Compound & Symmetry & System & Theory & Result \\
\hline
K2Ba4Sn7Sb2O24 & P-1 & - & r²SCAN & bulk modulus B0 86 GPa \\
Co2Fe6Mn & C2/m, No. 12 & (310) surface & r²SCAN & work function φ 4.01 eV \\
Co2FeAu3O6 & C2/m & (100) surface & r²SCAN+U & surface energy per unit area 0.99 J/m² \\
Sr2AlTaN4 & I-4 & - & HSE06 & ΔEf -1.18 eV per atom \\
Sc2SrSe4 & Pnma, No. 62 & - & r²SCAN+rVV10 & bulk modulus B0 65 GPa \\
Al3Ru2ReGe2 & P4/mmm, No. 123 & - & r²SCAN & theoretical energy band gap 0.00 eV \\
Ni2BaP8 & I4/mmm, No. 139 & (110) surface, no spin & r²SCAN & surface energy per unit area 0.29 J/m² \\
Cu2K2SeS & P-6m2, No. 187 & - & r²SCAN+rVV10 with independent particles and HSE06's gap, at long wavelengths & independent-particle birefringence Δn in the long-wavelength limit 0.463; index of refraction n(λ → ∞) at the independent-particle level 2.34 \\